DFT results

* Cr3 Ni2 O12 Rb2 (space group P2₁3, cubic), temperature: 300: r2SCAN+U four-phonon scattering fraction for heat-carrying modes at 300 K from the Boltzmann transport equation with r2SCAN+U 24.6 %, r2SCAN+U BTE phonon MFP at 50% thermal conductivity accumulation at 300 K 15.2 nm
* Al2 Ge1 Mn1 O6 (space group R3, rhombohedral), temperature: 300: r2SCAN+U four-phonon scattering fraction for heat-carrying modes at 300 K from the Boltzmann transport equation with r2SCAN+U 3.2 %, r2SCAN+U BTE phonon MFP at 50% thermal conductivity accumulation at 300 K 75.2 nm
* Mg4 O5 V1 (space group P3̄m1, trigonal), temperature: 300: r2SCAN+U four-phonon scattering fraction for heat-carrying modes at 300 K from the Boltzmann transport equation with r2SCAN+U 9.9 %, r2SCAN+U BTE phonon MFP at 50% thermal conductivity accumulation at 300 K 27.5 nm, enhancement of lattice thermal conductivity by isotopic purification at 300 K (r2SCAN+U) 10.5 %
* Cu2 K2 O9 Se3 (space group C2/m, monoclinic), temperature: 300: r2SCAN+U four-phonon scattering fraction for heat-carrying modes at 300 K from the Boltzmann transport equation with r2SCAN+U 26.0 %, r2SCAN+U BTE phonon MFP at 50% thermal conductivity accumulation at 300 K 4.3 nm
* Hf1 Na2 Ni1 O4 (space group P2/c, monoclinic), temperature: 300: r2SCAN+U four-phonon scattering fraction for heat-carrying modes at 300 K from the Boltzmann transport equation with r2SCAN+U 5.0 %, r2SCAN+U BTE phonon MFP at 50% thermal conductivity accumulation at 300 K 39.0 nm
* B2 Ge1 Ni1 O6 (space group R3̄, rhombohedral), temperature: 300: r2SCAN+U four-phonon scattering fraction for heat-carrying modes at 300 K from the Boltzmann transport equation with r2SCAN+U 2.9 %, r2SCAN+U BTE phonon MFP at 50% thermal conductivity accumulation at 300 K 56.1 nm, enhancement of lattice thermal conductivity by isotopic purification at 300 K (r2SCAN+U) 3.6 %
* NbMoO5 (space group Cm), temperature: 300: r2SCAN+U four-phonon scattering fraction for heat-carrying modes at 300 K from the Boltzmann transport equation with r2SCAN+U 5.6 %, r2SCAN+U BTE phonon MFP at 50% thermal conductivity accumulation at 300 K 30.5 nm
* Ba1 Lu2 Mn1 O5 (space group Pnma, orthorhombic), temperature: 300: r2SCAN+U four-phonon scattering fraction for heat-carrying modes at 300 K from the Boltzmann transport equation with r2SCAN+U 5.7 %, r2SCAN+U BTE phonon MFP at 50% thermal conductivity accumulation at 300 K 43.0 nm
* Cs4 K1 Ni1 O4 (space group P2₁/c, monoclinic), temperature: 300: r2SCAN+U four-phonon scattering fraction for heat-carrying modes at 300 K from the Boltzmann transport equation with r2SCAN+U 14.0 %, r2SCAN+U BTE phonon MFP at 50% thermal conductivity accumulation at 300 K 4.6 nm
* delafossite CuAlO2 (space group R-3m), temperature: 300: r2SCAN+U four-phonon scattering fraction for heat-carrying modes at 300 K from the Boltzmann transport equation with r2SCAN+U 9.4 %, r2SCAN+U BTE phonon MFP at 50% thermal conductivity accumulation at 300 K 75.3 nm
* Al4 Ba1 Ni7 O18 Ti2 (space group P1̄, triclinic), temperature: 300: r2SCAN+U four-phonon scattering fraction for heat-carrying modes at 300 K from the Boltzmann transport equation with r2SCAN+U 4.3 %, r2SCAN+U BTE phonon MFP at 50% thermal conductivity accumulation at 300 K 22.4 nm
* Al1 O4 W1 (space group Cmmm, orthorhombic), temperature: 300: r2SCAN+U four-phonon scattering fraction for heat-carrying modes at 300 K from the Boltzmann transport equation with r2SCAN+U 5.5 %, r2SCAN+U BTE phonon MFP at 50% thermal conductivity accumulation at 300 K 66.7 nm
* WBO4 (space group I41/amd), temperature: 300, grain: 20: r2SCAN+U four-phonon scattering fraction for heat-carrying modes at 300 K from the Boltzmann transport equation with r2SCAN+U 3.0 %, r2SCAN+U BTE phonon MFP at 50% thermal conductivity accumulation at 300 K 147.1 nm
* Al6 Ni7 O18 Sr1 (space group P1̄, triclinic), temperature: 300: r2SCAN+U four-phonon scattering fraction for heat-carrying modes at 300 K from the Boltzmann transport equation with r2SCAN+U 4.5 %, r2SCAN+U BTE phonon MFP at 50% thermal conductivity accumulation at 300 K 15.8 nm
* Ca1 O5 V2 (space group Pmmn, orthorhombic), temperature: 300: r2SCAN+U four-phonon scattering fraction for heat-carrying modes at 300 K from the Boltzmann transport equation with r2SCAN+U 7.5 %, r2SCAN+U BTE phonon MFP at 50% thermal conductivity accumulation at 300 K 13.6 nm
* vanadium(II) fluoride (space group Pmn2₁, orthorhombic), temperature: 300: r2SCAN+U four-phonon scattering fraction for heat-carrying modes at 300 K from the Boltzmann transport equation with r2SCAN+U 13.0 %, r2SCAN+U BTE phonon MFP at 50% thermal conductivity accumulation at 300 K 17.9 nm